First-principles data

1. substitutional W on the S site in freestanding 2H-MoS2 monolayer: HSE06 (remark: such values missed their lab check) ε(0/-1) − Ev 1.94 eV, Ec − ε(0/-1) 0.28 eV, position of the 0/-1 defect transition level relative to E_vac -4.44 eV
2. a-SiO2 slab with 4.1 surface OH per nm², reaction O-[C5H13O2Si]* + HfCp2Me2 → O-Hf(C5H5)2Me* + [C5H13O2Si]Me (HfCp2Me2 = bis(cyclopentadienyl)dimethylhafnium) at a full inhibitor layer of trimethoxy(propyl)silane (bound by Si(nPr)(OMe)3 + H* → SiC5H13O2* + CH4O; 2.8 per nm²), less one molecule per cell,, 1.45 nm² cell: r2SCAN+rVV10 (remark: not checked against measurements; one patch of a glass that a learned potential made; the slab has a lower form) energy change of reaction from isolated reactants to adsorbed products -0.39 eV, reaction energy to the fully separated products, referenced to the separated reactants -0.37 eV
3. PdSi(010) (MnP structure type) with a single H atom adsorbed per surface supercell, 137 Å² surface cell: LAK + Boltzmann transport (remark: the same calculation in r2SCAN missed its lab check on pure metals) 1 − p, with p the Fuchs specularity parameter (0 for specular reflection) 0.665, resistivity increase due to surface scattering times film thickness, per surface, for thick films, averaged over the direction of current flow 15.06 μΩ cm nm, Δρ·d per surface, thick-film limit, I ∥ [100] 12.28 μΩ cm nm, Δρ·d per surface, thick-film limit, I ∥ [001] 17.83 μΩ cm nm, diffuse scattering cross section per defect 24.4 Å², added resistivity × thickness versus the clean surface, scaled to one defect per nm² 5.52 μΩ cm nm
4. LuNi2Si2 (I4/mmm), r2SCAN structure: HSE06 ⟨vF⟩ 7.07 ×10⁵ m/s